Computed values

crystal & system & method & remark & ionisation energy (from the bulk band edge, face with the higher vacuum level) [eV] & ionisation energy (from the bulk band edge, face with the lower vacuum level) [eV] \\
\hline
polar o-phase (Pca21) ZrO$_{2}$ (010) film with 4 layers of metal ions and vacuum on both sides & polar axis c, with 2 × (O replaced by 2 F) on each face per 27 Å² cell & r2SCAN+rVV10 & the same calculation in HSE06 missed its lab check; it may have no barrier to the lower form; only metastable; the k-mesh can miss a band edge & 9.74 & 7.98 \\